First-principles data

formula	space group	method	E_form [eV atom⁻¹]	measured
HgAu2Se2	Cmce	r2SCAN+rVV10	-0.1	-
BaPuO3	Pm-3m	r2SCAN meta-GGA	-3.3	BaPuO3 (phase not stated): formation enthalpy -1654.2 kJ/mol (single crystal, 298 K, calorimetry)
GdPt5B2	C2/m	r2SCAN meta-GGA	-0.6	-
ilmenite-type CoMnO3	-	r2SCAN meta-GGA	-1.7	-